Simulation summary

zirconium titanate (ZrTiO4) (P-4m2, No. 115), under 10 GPa pressure; DFT-LDA (remark: doubtful); conduction-band effective mass: 0.87 m₀
InHF2 (P4/mmm); r2SCAN meta-GGA (remark: doubtful: it includes the strain energy of another functional's geometry); ΔHf: -1.76 eV/atom
WMoSe4 (P-3m1, No. 164), biaxial ε∥ = +4.5%, (0001) plane; GFN1-xTB (tight binding); strain energy Es: 40.13 meV/atom; average in-plane normal stress (+ tensile, − compressive): 6.890 GPa
Ta2Nb2V3N7 (C2/m, No. 12); PET-OMAD-S (machine-learned potential); bulk elastic modulus: 266 GPa